DFT results

the Ir⁺ + OAc + 2e⁻ product channel in the electron ionization of gas-phase Ir(OAc) was studied in ωB97M-V//ωB97X-D3(BJ) (remark: not checked against measurements; a ground state's spin is unsure), where its thermochemical threshold energy at 0 K equals 12.13 eV.
the gas-phase dissociative ionization e⁻ + GeMe(vinyl) → Ge(vinyl) + CH3⁺ + 2 e⁻ was studied in PBE0-D3(BJ)//ωB97X-D3(BJ) (remark: not checked against measurements), where its thermochemical threshold energy at 0 K equals 12.70 eV.
the electron-attachment-induced cleavage of vapor-phase GaClBr into neutral GaCl and the atomic bromine anion was studied in r2SCAN-D4//ωB97X-D3(BJ) (remark: not checked against measurements), where its thermochemical threshold energy at 0 K equals -1.59 eV.
the gas-phase dissociative ionization e⁻ + BH(NMe2) → BH + NMe2⁺ + 2 e⁻ was studied in B2GP-PLYP-D3(BJ)//ωB97X-D3(BJ) (remark: not checked against measurements; a ground state's spin is unsure; the ion is taken intact, though it has a lower isomer), where its thermochemical threshold energy at 0 K equals 13.56 eV.
the gas-phase dissociative electron attachment e⁻ + AlHMeCl → AlHMe⁻ + Cl was studied in PBE0-D3(BJ)//ωB97X-D3(BJ) (remark: not checked against measurements), where its thermochemical threshold energy at 0 K equals 4.25 eV.
the gas-phase dissociative electron attachment e⁻ + SnMe3(dmae) → SnMe2(dmae)⁻ (rearranged) + CH3 (dmae: 2-dimethylaminoethoxo) was studied in r2SCAN-D4//ωB97X-D3(BJ) (remark: not checked against measurements), where its thermochemical threshold energy at 0 K equals 0.78 eV.
the gas-phase dissociative ionization e⁻ + WCl5(NCMe) → WCl5 + MeCN⁺ + 2 e⁻ (NCMe: acetonitrile) was studied in ωB97M-V//ωB97X-D3(BJ) (remark: not checked against measurements), where its thermochemical threshold energy at 0 K equals 12.68 eV.
Within B2GP-PLYP-D3(BJ)//ωB97X-D3(BJ), the gas-phase dissociative electron attachment e⁻ + WF2(NH2) → WF2⁻ + NH2 (remark: not checked against measurements; a ground state's spin is unsure) is found to have a thermochemical threshold energy at 0 K of 2.89 eV.
Within PBE0-D3(BJ)//ωB97X-D3(BJ), the gas-phase ion-pair formation e⁻ + butyrolactone → C4H5O2⁺ (SMILES O=C1[CH]CCO1) (rearranged) + H⁻ + e⁻ (parent molecule: γ-butyrolactone) (remark: not checked against measurements) is found to have a thermochemical threshold energy at 0 K of 11.73 eV.
the gas-phase ion-pair formation e⁻ + Si2H3 → SiH2⁻ + SiH⁺ + e⁻ (parent molecule: disilenyl radical) was studied in r2SCAN-D4//ωB97X-D3(BJ) (remark: not checked against measurements), where its thermochemical threshold energy at 0 K equals 9.62 eV.
the dissociative (e,2e) reaction of gas-phase SiHBr leading to neutral SiH and the Br⁺ ion was studied in B2GP-PLYP-D3(BJ)//ωB97X-D3(BJ) (remark: not checked against measurements), where its thermochemical threshold energy at 0 K equals 15.37 eV.
Within PBE0-D3(BJ)//ωB97X-D3(BJ), the electron-attachment-induced cleavage of vapor-phase AlH₃(OH₂) into neutral AlH₂(OH₂) and the atomic hydrogen anion (remark: not checked against measurements) is found to have a thermochemical threshold energy at 0 K of 2.92 eV.